Task: estimate the DFT-PBEsol result for Hg₂KSm₂Tl [No. 123].
Answer: mean linear thermal expansion coefficient at 300 K (full QHA, PBEsol) 21.8 ×10⁻⁶ K⁻¹, degree of compensation of positive thermal expansion by NTE modes at T = 300 K, calculated with PBEsol 1 % and adiabatic temperature rise per unit pressure at 300 K (PBEsol) 11.9 K/GPa

Task: estimate the DFT (r2SCAN) result for LaI (lanthanum monoiodide) [No. 166].
Answer: bulk resistivity at room temperature 39 μΩ-cm

Q: What does hybrid DFT (HSE06) give for BaGeF6 [R-3m]?
A: The theoretical energy band gap is 8.5 eV.

Task: estimate the phonons alone in r²SCAN, at 300 K result for LiMgPtAl [F-43m].
Answer: r2SCAN electron mean free path at 300 K 15.8 nm